Computed values

PET-MAD-S 1.6 (machine-learned potential) gives Au2 Rh6 Ta1 (Immm, #71) an E_f of -0.19 eV per atom.

DFT-r2SCAN predicts that AgCuHgSiSe4 (I-4) has an E_f of -0.33 eV per atom.

DFT-HSE06 gives Cu1 Hf1 Mn2 (P4/mmm, #123) (remark: doubtful: it includes the strain energy of another functional's geometry) an E_f of 0.33 eV per atom.

PET-MAD-S 1.6 (machine-learned potential) predicts that Au3 Ta2 (I4/mmm, #139) has an E_f of -0.10 eV per atom.

RPA@r2SCAN gives layered perovskite Sr2MoO4 an E_f of -2.69 eV per atom.

r2SCAN+rVV10 gives S6 Sn1 W1 Zr1 (P3m1, #156) an E_f of -0.96 eV per atom.

AM05 predicts that Hf2 N3 Y1 (I4/mmm, #139) (remark: doubtful: it includes the strain energy of another functional's geometry) has an E_f of -2.01 eV per atom.

revTPSS gives Ca1 Mn1 Na2 O8 P2 (P-3m1, #164) (remark: doubtful: it includes the strain energy of another functional's geometry) an E_f of -2.32 eV per atom.

optB86b-vdW predicts that CuPTe3 (Cmc21) (remark: doubtful: it includes the strain energy of another functional's geometry) has an E_f of 0.14 eV per atom.

AM05 predicts that Al1 O8 Tl1 W2 (P-3m1, #164) has an E_f of -2.18 eV per atom.

revTPSS predicts that Pd2PtGa2 (C2) (remark: doubtful: it includes the strain energy of another functional's geometry) has an E_f of -0.51 eV per atom.

PET-OMat-S (machine-learned potential) predicts that Eu1 Pt5 (P6/mmm, #191) has an E_f of -0.62 eV per atom.

DFT-HSE06 predicts that La1 Mg1 Ni2 Sb2 (P-3m1, #164) has an E_f of -0.79 eV per atom.

BLYP predicts that Sc2SbSe (R-3m) (remark: doubtful: it includes the strain energy of another functional's geometry) has an E_f of -1.25 eV per atom.

rVV10 predicts that Br1 Cr1 I2 (Cmcm, #63) (remark: not the ground state) has an E_f of -0.85 eV per atom.

DFT-r2SCAN predicts that Al1 In3 N3 P1 (P3m1, #156) has an E_f of -0.29 eV per atom.

DFT-PBEsol gives Pb2 S3 Te1 Zn2 (R3m, #160) an E_f of -0.44 eV per atom.

DFT-PBEsol predicts that Co4 Ge1 Pt1 Ru2 Si4 (I4mm, #107) has an E_f of -0.45 eV per atom.

optPBE-vdW gives Ag2 Hg1 Se4 Si1 (I-42m, #121) an E_f of -0.21 eV per atom.

DFT-PBEsol predicts that Mo3Hf2Ta3C8 (P2/m) has an E_f of -0.52 eV per atom.

DFT-HSE06 predicts that Ge1 Pt3 Sc1 (P4mm, #99) has an E_f of -0.99 eV per atom.

MACE-MPA-0 (machine-learned potential) predicts that Ir2 Mg1 N6 (Cmmm, #65) has an E_f of 0.89 eV per atom.

PBEsol+D3 predicts that Br2 I1 Na1 (R-3m, #166) (remark: doubtful: it relaxed to a cell whose proportions differ from the given one's by over 8%) has an E_f of -1.31 eV per atom.

MS2 gives Ag1 Hf1 Si2 (P4/nmm, #129) (remark: doubtful: it includes the strain energy of another functional's geometry) an E_f of -0.22 eV per atom.